| crystal | space group | case | functional | result |
|---|---|---|---|---|
| cubic In2O3 | - | (Mg_In + F_O) complex, charge +1, spin 1/2, on the In site with 6 O at a mean 2.18 Å, about C1 symmetry, nucleus: In with 6 O at 2.14 to 2.19 Å, 2.19 Å from the atom with the most spin | r²SCAN on HSE06 geometries | quadrupolar coupling constant CQ of ¹¹⁵In -86.9 MHz; Voronoi spin population of the atom -0.009 electrons |
| InGaZnO4 | No. 10 | (Vac_In + Si_Ga) complex, Ga and Zn ordered in rows, charge -1, spin 1/2, on the In site with 6 O at a mean 2.19 Å, about C1 symmetry, nucleus: In with 6 O at 2.09 to 2.25 Å, 2.24 Å from the atom with the most spin | HSE06 | quadrupolar coupling constant CQ of ¹¹⁵In 164 MHz; η 0.57; Voronoi spin population of the atom -0.005 electrons; Ns↑ − Ns↓ in the atom's PAW sphere -0.003 electrons; Np↑ − Np↓ in the atom's PAW sphere -0.005 electrons |